## LaMg2Zn2In2 (space group R-3m)
r2SCAN meta-GGA results
abs. cross section per particle volume (small sphere in water, 400–700 nm): 13 μm²/μm³
abs. cross section per particle volume (small sphere in water, 700–1350 nm): 4.4 μm²/μm³

## triclinic ordered Hf₀.₂₅Zr₀.₇₅O₂ (space group P1)
r2SCAN meta-GGA results
elastic constant C44: 86.2 GPa
elastic constant C55: 125 GPa
elastic constant C66: 88.5 GPa
elastic constant C14: -1.3 GPa
elastic constant C15: -2.0 GPa
elastic constant C16: -2.8 GPa

## hexagonal CoRbH₃ (space group P6₃/mmc)
r2SCAN meta-GGA results
L*: 39
color coordinate a*: 13
b* value: 9
CIE 1976 a,b chroma: 16

## tetragonal Ga₄Cu₃PtY₂ (space group P4̄m2)
r2SCAN meta-GGA results
cell volume per atom: 17.1 Å^3/atom

## hexagonal In₃Cu₃Mg₂ (space group P6₃/mcm)
r2SCAN meta-GGA results
abs. cross section per particle volume (small sphere in water, 400–700 nm): 8.1 μm²/μm³
abs. cross section per particle volume (small sphere in water, 700–1350 nm): 2.6 μm²/μm³

## CeTe2 (space group Immm)
r2SCAN+rVV10 results
formation energy per atom: -1.48 eV atom⁻¹

## monoclinic Rh₂BaGe₂ (space group P2₁/c)
r2SCAN meta-GGA results
avg. Bader charge (Ba): 1.33 e
avg. Bader charge (Rh): -0.70 e
avg. Bader charge (Ge): 0.04 e

## tetragonal Bi₂Sr₄N (space group I4/mmm)
r2SCAN+rVV10 results
cell volume per atom: 31.9 Å^3/atom